DFT results

Formula	Space group	Functional	Remark	Magnetic moment [μ_B/atom]
trigonal lead zinc sulfide (Pb$_{3}$Zn$_{17}$S$_{17}$)	P3m1, no. 156	DFT (PBEsol)	-	0.00
monoclinic calcium lead bromide (CaPbBr$_{4}$)	P2$_{1}$/c, no. 14	rev-vdW-DF2	-	0.00
orthorhombic cesium gold fluoride (Cs$_{2}$AuF)	Cmcm, no. 63	r2SCAN+rVV10	-	0.00
rhombohedral potassium lutetium indium selenide (K$_{2}$LuInSe$_{4}$)	R-3m, no. 166	r2SCAN meta-GGA	-	0.00
CuI	P3m1	r2SCAN+D4	-	0.00
tetragonal La$_{2}$LuSn intermetallic	P4/mmm, no. 123	r2SCAN meta-GGA	-	0.00
triclinic manganese chromium oxide (MnCrO$_{3}$)	P-1, no. 2	r2SCAN+U	-	0.00
MgSnGeO5	C2/c	r2SCAN meta-GGA	-	0.00
orthorhombic BaCuSn$_{2}$ intermetallic	Cmcm, no. 63	r2SCAN+rVV10	-	0.00
wadeite-type K$_{2}$Si$_{4}$O$_{9}$	-	r2SCAN+rVV10	-	0.00
monoclinic MoNbSeS$_{2}$	P2$_{1}$/m, no. 11	r2SCAN meta-GGA	-	0.00
O-phase AlNbTi$_{2}$	-	r2SCAN meta-GGA	-	0.00
α-TiO	C2/m, no. 12	r2SCAN meta-GGA	the magnetic order is undecided	0.00
tetragonal TiReTc$_{2}$ intermetallic	P4/mmm, no. 123	DFT (PBE)	-	0.00
hexagonal barium palladium antimonide (BaPdSb)	P6$_{3}$/mmc, no. 194	r2SCAN meta-GGA	-	0.00
monoclinic In$_{5}$Te$_{6}$Cl$_{3}$	Pm, no. 6	r2SCAN+rVV10	-	0.00
orthorhombic CdSiSe$_{2}$S	C222$_{1}$, no. 20	r2SCAN meta-GGA	-	0.00
tetragonal PtBe intermetallic	P4/mmm, no. 123	r2SCAN meta-GGA	-	0.00
tetragonal calcium mercury fluoride (CaHg$_{2}$F$_{4}$)	I4/mmm, no. 139	r2SCAN meta-GGA	-	0.00
tetragonal CdTl$_{3}$Bi intermetallic	I4mm, no. 107	r2SCAN+rVV10	-	0.00
orthorhombic MgBaHF$_{3}$	Cmc2$_{1}$, no. 36	r2SCAN+rVV10	-	0.00
Hf2N	P-3m1	r2SCAN meta-GGA	-	0.00
CClF3	Cmc21	rev-vdW-DF2	-	0.00
alpha-LiAlO2	R-3m	r2SCAN+D4	-	0.00